Calculated properties

crystal & system & theory & remark & quadrupole coupling C_Q of ¹⁷O [MHz] \\
\hline
amorphous InGaZnO4 (cooled at 270 K/ps) & O atom (bonded to 2 In and 1 Ga; 3.19 Å from the defect) at an O vacancy (charge 0; the missing O was bonded to 2 In and 1 Ga; nearest metals In at 1.7 Å, In at 2.1 Å, Ga at 2.4 Å, Ga at 3.1 Å and Ga at 3.4 Å) & HSE06 on r²SCAN geometries & such values missed their lab check; a learned potential made the glass; the structure isn't a minimum in HSE06 & 6.17 \\
amorphous In-Ga-Zn oxide (In:Ga:Zn = 4:2:3) & O atom (bonded to 1 In and 3 Zn at 1.98 to 2.18 Å), defect-free, quenched sample 1 & r²SCAN with semicore states & such values missed their lab check; a learned potential made the glass & -3.42 \\
non-crystalline In–Ga–Zn oxide with [In]:[Ga]:[Zn] = 3:1:2 & O atom (bonded to 3 In and 1 Zn; 2.66 Å from the defect) at an O vacancy (charge +2; the missing O was bonded to 3 In and 1 Ga; nearest metals Ga at 2.2 Å, In at 2.3 Å, In at 2.4 Å, In at 2.5 Å and Zn at 3.2 Å) & HSE06 on r²SCAN geometries & such values missed their lab check; a learned potential made the glass & -1.85 \\
amorphous In-Ga-Zn oxide (In:Ga:Zn = 2:1:1) & O atom (bonded to 2 In and 2 Zn at 1.97 to 2.17 Å), defect-free, quenched sample 7 & LAK on r²SCAN geometries & such values missed their lab check; a learned potential made the glass & -1.91 \\